Computed values

bcc W Σ5 (310)[001] symmetrical tilt grain boundary with Ti impurity, 1 solute atom per 0.79 nm²
functional: r2SCAN
remark: not checked against measurements
surface binding energy of the solute relative to a substitutional site in bulk W, negative for binding, at the most stable site on either fracture surface: -0.84 eV